First-principles data

Li2BiNbO6 (R3), ε_[0001] = +1%, uniaxial / GLLB-SC (remark: doubtful) / hole effective mass (harmonic mean over directions): 2.845 m_e
ordered PtS0.5Se1.5 (P2/m) / vdW-DF-cx / mean atomic volume: 20.6 A^3/atom
ordered W0.5Mo0.5S2 (P-6m2), ε_[0001] = +1.5%, uniaxial / PET-OMAD-S+D3(BJ) (machine-learned potential) / mean atomic volume: 16.6 A^3/atom
SiO2 (P6222), +3% biaxial strain in the (0001) plane / DFT (PBEsol) / strain along the (0001) plane normal: -3.718 %